ordered Al₁.₅In₀.₅S₃ (space group Cm, #8) (+3% biaxial strain in (001), no Poisson relaxation) was studied in HSE06, where its calculated smallest valence-to-conduction band gap at the same k-point equals 3.553 eV.